Q: What does HSE06 give for monoclinic (P21/c) HfO2 with La on 3.12% of the cation sites and Ta on 3.12% of the cation sites (stress-free, one quasi-random Hf30LaTaO64 cell) (remark: not checked against measurements)?
A: The calculated band gap (counting any defect levels) is 5.24 eV.

Task: estimate the HSE06 result for polar orthorhombic (Pca21) HfO2 with Sc on 3.12% of the cation sites and Ta on 3.12% of the cation sites (stress-free, one quasi-random Hf30ScTaO64 cell) (remark: not checked against measurements).
Answer: calculated band gap (counting any defect levels) 5.41 eV